Computed values

| Formula | Space group | Case | Method | Valence band maximum below the vacuum level [eV] | expt. |
|---|---|---|---|---|---|
| ZnSiN2 | R3m | (11-20) surface, 7.7 Å film | PBEsol+D3(BJ) | 5.55 | - |
| zinc-blende aluminium arsenide | F-43m, #216 | (110) facet, 18.1 Å thick film | DFT-r2SCAN | 5.61 | AlAs (F-43m): ionisation energy 6 eV |
| TiS2 | I-42d | (110) surface, 9.5 Å film | HSE03 | 6.91 | - |
| ordered Si0.5Ge0.5 | C2/m, #12 | (001) facet, H-terminated 13.4 Å slab | DFT-r2SCAN | 4.86 | - |
| chalcopyrite BeSnP2 | - | (110) facet, 9.5 Å thick film | HSE06@PBE | 5.61 | - |
| wurtzite ZnTe | P63mc | (10-10) surface, 7.4 Å film | DFT-PBEsol | 5.21 | ZnTe (F-43m): ionisation energy 5.79 eV |
| rutile-type silicon(IV) oxide | - | (001) facet, 5.4 Å thick film | DFT-PBEsol | 7.97 | SiO2 (amorphous): ionisation energy 9.4 eV |
| chalcopyrite copper aluminium disulphide | - | (110) facet, 9.4 Å thick film | SCAN | 5.70 | - |
| BiTaO4 (bismuth orthotantalate) | I41/amd, #141 | (110) facet, 5.3 Å thick film | HSE06@PBE | 8.51 | - |
| zinc-blende mercury(II) selenide | F-43m, #216 | (110) facet, 10.9 Å thick film | WC | 5.29 | HgSe (F-43m): ionisation energy 5.8 eV (photoelectric threshold) |
| GaAlNAs | P3m1, #156 | (11-20) facet, 7.2 Å thick film | DFT-r2SCAN | 5.25 | - |
| tolbachite (copper dichloride) | - | isolated sheet, layer count 2 | PBE+D4 | 6.99 | - |